DFT results

With PBEsol on HSE06 geometries, we obtain for a Ni interstitial defect (Niᵢ) in alpha-Al₂O₃ [R3̄c] (charge +1, spin 1/2, about Ci symmetry, nucleus: Al with 6 O at 1.83 to 2.03 Å, 2.81 Å from the atom with the most spin, mean of 2 alike) a quadrupole coupling eQVzz/h of ²⁷Al of 1.90 MHz and a net spin on the atom (in its Voronoi cell) of -0.001 electrons.
Calculations on Ga on Al's site next to a vacancy of N in wurtzite AlN [P63mc] (charge +2, spin 1/2, about Cs symmetry, nucleus: Al with 4 N at 1.88 to 1.89 Å, 3.13 Å from the atom with the most spin) with HSE06 hybrid DFT yield a quadrupole coupling eQVzz/h of ²⁷Al of 0.83 MHz, a field-gradient asymmetry η of 0.65, a net spin on the atom (in its Voronoi cell) of 0.004 electrons, a net s spin on the atom (in its PAW sphere) of 0.001 electrons and a net p spin on the atom (in its PAW sphere) of -0.001 electrons.